| compound | symmetry | method | onset of direct absorption at 1 per μm [eV] | calculated onset above band gap [eV] | onset of direct absorption at 10 per μm [eV] | direct absorption at 589 nm [per μm] | efficiency of an ideal solar cell 0.5 μm thick by direct absorption [%] |
|---|---|---|---|---|---|---|---|
| C11H15ClN2O3S | #2 | r2SCAN+rVV10 shifted to the HSE06 gap | 4.49 | 0.02 | 4.49 | 0.00 | 0.0 |
| TlTeF5 | #62 | r2SCAN+rVV10 shifted to the HSE06 gap | 6.14 | 0.36 | 6.33 | 0.00 | 0.0 |
| Ca6TeSe5 | #12 | r2SCAN+rVV10 shifted to the HSE06 gap | 3.50 | 0.74 | 3.92 | 0.00 | 1.1 |
| CsK4GaO4 | #61 | r2SCAN shifted to the HSE06 gap | 4.02 | 0.15 | 4.68 | 0.00 | 0.0 |